Compound  System  Theory  Remark  Result
a-InGaZnO (In:Ga:Zn = 2:1:2)  O atom (bonded to 1 In, 1 Ga and 2 Zn at 1.84 to 2.33 Å), defect-free, quenched sample 5  r²SCAN with semicore states  such values missed their lab check; a learned potential made the glass  NQCC C_Q for ¹⁷O 4.11 MHz
In-O bond scission in In(OH)2(H2O)-OSi(OH)3 (In silicate cluster model) by H2O2 in water without O-O bond cleavage  3 further explicit waters, etchant at 1 mol/L, a path on which the metal first binds the new group  ωB97M-V/SMD//B3LYP-D4  this method missed its lab check; includes the metal's uptake of water; the metal may hold too few waters; forms with a further bridge, which can be much lower, were left out  electronic energy of the third intermediate relative to the separated reactants, with the bond whole and a new group other than water on the metal -79.3 kJ mol⁻¹; electronic energy ΔE of the product complex referenced to the free reactants -83.4 kJ mol⁻¹
O dangling bond (backed by one Si) near the interface of amorphous SiO2 on monolayer MoS2  0.7 Å into the amorphous SiO2 from interface 2  r²SCAN+rVV10  one site in one model; includes a wider rearrangement of the stack; the defect moves or rebonds away from this site; the same calculation in HSE06 missed its lab check  energy separation from the monolayer MoS2 VBM up to the (+1/-1) transition level 0.56 eV
a-InGaZnO (In:Ga:Zn = 3:1:2)  O atom (bonded to 1 In and 2 Ga; to 2 In and 2 Ga without the defect; 3.81 Å from the defect) at an O vacancy (charge 0; the missing O was bonded to 4 In; nearest metals In at 2.0 Å, In at 2.1 Å, In at 2.2 Å, In at 2.6 Å and Ga at 3.5 Å)  HSE06 on r²SCAN geometries  such values missed their lab check; a learned potential made the glass; includes a lasting rearrangement of the glass  NQCC C_Q for ¹⁷O 4.07 MHz
the reaction Si3H8* → SiH3SiH2SiH2* + H* on Si-terminated tetragonal WSi2(112) precovered with 12.9 O per nm²  1.24 nm² cell  r²SCAN+rVV10//rev-vdW-DF2  the same calculation in rev-vdW-DF2 missed its lab check on clean surfaces' barriers; the surface itself rearranges; it may split as it lands; may include a further rebuilding of the surface  energy barrier for the surface reaction from the adsorbed initial state 1.17 eV
dissociation of adsorbed SiClI into SiI* and Cl* on Si-terminated Mo5Si3(110)  -  r²SCAN+rVV10//rev-vdW-DF2  not checked against measurements  reaction energy for separately adsorbed reactants and products -0.42 eV
bare iridium (111) substrate  band of the bend of CH bonded to two C and Ru (mixed with the C-C stretch of CH bonded to two C and Ru; the 4th highest in wavenumber of 6 such; 2 modes per cell) at the reacting site after the step RuCp2 → Ru(C5H5)* + C5H5*, 1.0 nm² cell  r²SCAN+rVV10  the product may have lower forms  relative weight of the specified vibration in the band 54 %
an extra Ag atom in hydrogenated amorphous silicon carbonitride (SiCN:H) with 39% H  charge +2, Fermi level at mid-gap, mean over cells' lowest sites  r²SCAN+rVV10 on r²SCAN geometries  not checked against measurements; the glass is a bond-switching model; charge or spin leaves the guest in some cells  solution energy relative to bulk Ag 4.59 eV; solution energy with a gas-phase Ag atom as reference 1.42 eV
hexagonal GaN  Co incorporated on the Ga sublattice (Co_Ga), charge +1, spin 5/2, about C3v symmetry, nucleus: Ga with 4 N at 1.94 to 1.96 Å, 5.2 Å from the atom with the most spin  r²SCAN on HSE06 geometries  -  e²qQ/h for ⁶⁹Ga 5.27 MHz; net spin within the atom's Voronoi cell -0.001 electrons
corundum (Al2O3)  Ta incorporated on the Al sublattice (Ta_Al), net spin 1 μB at charge +1 and 2 μB at charge 0  r²SCAN  this method missed its lab check  E(+1/0) - E_VBM 4.76 eV; E_CBM - E(+1/0) 2.39 eV
amorphous InGaZnO4 of low density (5.24 g/cm³)  O atom (bonded to 1 Ga and 2 Zn; 3.65 Å from the defect) at an O vacancy (charge +2; the missing O was bonded to 1 In, 1 Ga and 1 Zn; nearest metals Ga at 2.4 Å, In at 2.5 Å, Zn at 2.6 Å, Ga at 2.8 Å and Zn at 3.3 Å)  LAK on r²SCAN geometries  such values missed their lab check; a learned potential made the glass  NQCC C_Q for ¹⁷O 3.07 MHz
gaseous Ti(C5Me5)H3  name: trihydrido(pentamethylcyclopentadienyl)titanium  binary-encounter-Bethe (BEB) theory on Hartree-Fock orbitals with an ωB97M-V threshold  not checked against measurements  total electron-impact ionization cross section at 70 eV 27.9 Å²; total electron-impact ionization cross section at 100 eV 27.1 Å²; total electron-impact ionization cross section at 200 eV 21.5 Å²; total electron-impact ionization cross section at 500 eV 12.6 Å²; total electron-impact ionization cross section at 1000 eV 7.65 Å²
zinc-blende GaP  Re incorporated on the Ga sublattice (Re_Ga)  r²SCAN  -  Re–P nearest-neighbour bond length for charge -2 2.26 Å; displacement of Re from the lattice site in charge state -2 0.22 Å
NO adsorbed on Mo(110) precovered with 1.1 PhMe per nm²  1.75 nm² cell  r²SCAN+rVV10//rev-vdW-DF2  the same calculation in rev-vdW-DF2 missed its lab check on clean surfaces  chemisorption or physisorption energy (negative if bound) -4.01 eV
gaseous Mg(NMe2)(OH)  name: (dimethylamido)(hydroxo)magnesium  binary-encounter-Bethe (BEB) theory on G0W0 levels//ωB97X-D3(BJ)  not checked against measurements  total electron-impact ionization cross section at 8 eV 0.0398 Å²; total electron-impact ionization cross section at 10 eV 0.466 Å²; total electron-impact ionization cross section at 12 eV 1.11 Å²; total electron-impact ionization cross section at 15 eV 2.61 Å²; total electron-impact ionization cross section at 20 eV 5.65 Å²; total electron-impact ionization cross section at 30 eV 9.83 Å²
non-crystalline ZrSiO4  one Ne atom, at one cell's lowest site, centred 2.81 Å from the nearest atom of the undisturbed glass, closest contact Ne to O 2.83 Å  r²SCAN+rVV10  not checked against measurements; a learned potential made the glass  solution energy E_sol (gas-phase reference, negative = bound) -0.16 eV; change in zero-point energy on dissolution 0.01 eV